Calculated properties

Na₂AlH₅ in #123
functional: SevenNet-0 (machine-learned potential)
ΔHf: -0.2 eV atom⁻¹

InAlTe₃ in #9
functional: rMS-RPBEl
ΔHf: -0.4 eV atom⁻¹

W₂GaC in #194
functional: PET-OMat-S (machine-learned potential)
ΔHf: 0.1 eV atom⁻¹

Al4NP2Sb in P-4m2
functional: HSE06
ΔHf: -0.5 eV atom⁻¹